First-principles data

SevenNet-0 (machine-learned potential) gives B-type Y2O3 an enthalpy of formation of -3.54 eV/atom. As measured, Y2O3 (Ia-3) has a formation enthalpy of -1906 kJ/mol (298 K).
PBE+U gives MnRhSr2O6 [P-3m1] an enthalpy of formation of -2.24 eV/atom.